compound	case	functional	remark	result
hydroxyl-terminated wurtzite ZnO(0001) with bridging OH at a surface density of 5.6 nm⁻²	surface Zn atom (bonded to 4 O, and to O of the adsorbate; 1.2 Å below the adsorbate-free surface's top heavy atom; one of 2 alike) beside intact adsorbed hexafluoroacetylacetone (enol), θ = 0.92 nm⁻²	PBEsol ΔSCF on r²SCAN+rVV10 geometries	its lab check passed, but had no case like this; the slab has an unscreened polarization field; the slab's own field lowers the top's lines by roughly 0.2 eV against the substrate's; a bond of the surface opens	binding energy offset of the zinc 2p3/2 photoemission peak from the substrate's own peak 0.12 eV
clean Cu(111)	Zn atom (bonded to 2 C, and to 2 Cu of the surface) of intact adsorbed ZnEt2, θ = 0.67 nm⁻²	r²SCAN ΔSCF on r²SCAN+rVV10 geometries	not checked against measurements; at best metastable, as a reacted form is lower	work-function-corrected Zn 2p3/2 core-level shift relative to Zn bonded to 2 C in gaseous ZnEt2 (adsorbate-free surface Φ added) -2.40 eV; initial-state part of the Zn 2p3/2 shift (relative to Zn bonded to 2 C in gaseous ZnEt2, after adding the adsorbate-free surface's work function) 0.83 eV; final-state (screening) part of the Zn 2p3/2 shift (relative to Zn bonded to 2 C in gaseous ZnEt2, after adding the adsorbate-free surface's work function) -3.23 eV